* Ru3Al2 (space group P-6m2): r2SCAN volume 15 Å³ per atom
* CrFe3Ge8 (space group C222, orthorhombic): LDA volume 14 Å³ per atom